First-principles data

With PBEsol, we obtain for tetragonal WCrB2 in I4_1md a lattice constant a of 3.016 Å, a lattice constant c of 16.29 Å, a density of 11.54 g/cm³, a mean distance to the nearest neighbour of 2.025 Å and a shortest distance between two atoms of 1.816 Å.
With optPBE-vdW, we obtain for a (100) film of Sr2NiO3Cl (about 8 Å thick, with Co for the outermost Ni) (remark: doubtful) a work function of 4.56 eV.
With HSE06, we obtain for the monoclinic GaAlBAs3 (010) surface in Cm (t_film = 5.6 Å) a computed band gap of 0.75 eV.
Calculations on the (010) surface of NbRu2NiAl2 in Amm2 (6.3 Å film) with HSE06 yield a computed band gap of 0.00 eV.
Calculations on the orthorhombic CuGe2As3 (100) surface in Imm2 (t_film = 5.9 Å) with PBEsol yield a work function of 4.93 eV.
With HSE06, we obtain for the point defect N_Se (site 4 of 5) in a sheet of ordered PtS0.75Se1.25 (6.67% N doping) a computed widest gap near the Fermi level of 1.287 eV and a computed gap between filled and empty levels of 0.000 eV.
With r2SCAN+SOC, we obtain for the orthorhombic MgZr3Pt2PdIn2 (010) surface in Amm2 (t_film = 19.6 Å) (remark: doubtful: it includes the strain energy of another functional's geometry) a surface energy of 1.76 J/m2.
With HSE06, we obtain for tetragonal TaNi7As2 in I4/mmm (remark: doubtful: it includes the strain energy of another functional's geometry) an energy of formation of -0.23 eV/atom.
Calculations on monoclinic BaSr2Mg2As4 in C2/m with PET-OMat-S (machine-learned potential) yield a transverse speed of sound in a polycrystal of 2.380 km/s and an elastic Debye temperature of 258.4 K.
With r²SCAN, we obtain for Hf2Pt9Zn in P4/mmm a lattice constant a of 3.982 Å and a lattice constant c of 11.83 Å.
Calculations on a neutral B interstitial in Sr2Mg3GaSn4 in P-4m2 (30-atom cell) with BEEF-vdW yield a density of states within about 0.4 eV of the Fermi level of 0.318 states/eV per atom.
Calculations on the hexagonal Sc2SbSe (11-20) surface in P-6m2 (t_film = 7.9 Å) with HSE06 yield a computed band gap of 0.00 eV.
Calculations on a (001)-oriented slab of Pt5Ni4 (around 8 Å thick, {210} surface in the parent cubic setting, substitutional Cu on the outermost Ni sites) with PBEsol yield a work function of 5.00 eV.
With TASK, we obtain for La6RuIr2Rh in R3 a density of states within about 0.4 eV of the Fermi level of 0.480 states/eV per atom.
With MS0, we obtain for the tetragonal NbAuAl (110) surface in I4mm (t_film = 8.4 Å) (remark: doubtful: it includes the strain energy of another functional's geometry) a surface energy of 1.65 J/m2.
With PBEsol, we obtain for BaEu3H4Cl4 in I4mm an energy of formation of -1.61 eV/atom.